Simulation summary

At the r2SCAN+rVV10 level, a shorted FeCAP made of (001)-oriented Pca21 Hf0.5Zr0.5O2 and W(110) electrodes (8 cation planes thick, ordered alloy, bcc W strained to fit the film, single domain, polarization counted from cubic fluorite, with Ga in place of all the outermost cations and 1/2 O removed for each outermost cation at its top interface, polarized away from the top interface, at the interface that the polarization points away from) (remark: not checked against measurements; an interface reacted; the film reconstructed here) shows a 2D density of O(film)···W(electrode) close contacts of 12.6 per nm², a minimum O(film)–W(electrode) interatomic distance d_min of 1.84 angstrom, an interatomic distance averaged over O(film)···W(electrode) contacts of 2.07 angstrom, a 2D density of Ga(film)···W(electrode) close contacts of 15.1 per nm², a minimum Ga(film)–W(electrode) interatomic distance d_min of 2.63 angstrom and an interatomic distance averaged over Ga(film)···W(electrode) contacts of 3.02 angstrom.